Cd2B5O9I·H2O (P1)
functional: DFT-PBEsol
calculated min. direct gap: 3.17 eV

Na2S (Pnma)
functional: DFT-HSE06
calculated min. direct gap: 3.23 eV

delafossite LaCuO2
functional: DFT-HSE06
calculated min. direct gap: 3.97 eV
crystallographic density D_x: 5.38 g/cm3
E_hull (compound itself excluded from the hull): -38 meV per atom

triclinic Na3Hg6Sn4F23 (P1)
functional: DFT-HSE06
calculated min. direct gap: 3.37 eV